DFT results

According to r2SCAN+D3(BJ), VPtS4 (Cm) (spins parallel) has a magnetic moment per atom of 0.17 μB per atom. According to rVV10, VPd3 (P63/mmc) has a magnetic moment per atom of 0.28 μB per atom. According to r2SCAN+D4, C16H28CuN2O2 (C2/c) has a magnetic moment per atom of 0.02 μB per atom. At the r2SCAN meta-GGA level, Na2Co2O3F2 (C2) shows a magnetic moment per atom of 0.00 μB per atom. According to DFT (PBEsol), SmAu2Ge2 (I4/mmm) has a magnetic moment per atom of 1.15 μB per atom. At the r2SCAN meta-GGA level, MgV2O4 (Cmcm) (spins alternating (010) planes) shows a magnetic moment per atom of 0.00 μB per atom. According to PBEsol0, MnGe7SeTe7 (Cm) has a magnetic moment per atom of 0.31 μB per atom. According to LAK, FeTi2S4 (F-43m) ((111)-plane biaxial strain: +3%) has a magnetic moment per atom of 0.17 μB per atom.